Computed values

## PtMo3Se8 in #148
DFT (PBEsol) results
lowest q = 0 optical phonon frequency ν_opt (minus sign if imaginary): 84.59 cm^-1

## Rb2TeO2F4 in #87
HSE06 hybrid DFT results
average volume per atom: 20.3 Å³/atom